* cleavage of SiH3CH3* into SiH2CH3* and H* on NiSi(111) with Ni/Si termination and 1.9 preadsorbed Cp per nm², 1.54 nm² surface supercell: optB88-vdW//rev-vdW-DF2 (remark: not checked against measurements; an adsorbed state may be short-lived) surface reaction energy ΔE, each adsorbate in its own cell -1.22 eV
* the reaction AlCpI* → Al(Cp)* + I* on Al-terminated Ni2Al3(10-11): r²SCAN+rVV10//rev-vdW-DF2 (remark: this method puts whole depositions too far uphill) surface reaction energy ΔE, each adsorbate in its own cell -0.24 eV
* reaction Rh(MeCp)(chd)* → Rh(cyclo[C(CH2)CHCHCHCH])(chd)* + H* on Rh(100), chd: 1,3-cyclohexadiene: rev-vdW-DF2 (remark: this method puts whole depositions too far uphill; an adsorbed state has a lower form, perhaps behind a barrier; an adsorbate's ring lies on the surface, and has nearly left its metal) surface reaction energy ΔE, each adsorbate in its own cell -3.13 eV
* bare Pt(111), reaction SiH4 → SiH3* + H* (dissociative adsorption), 1.07 nm² cell: rev-vdW-DF2//r²SCAN+rVV10 (remark: not checked against measurements; its electronic state is in doubt) E(product, best site found) − E(separated reactants) -1.66 eV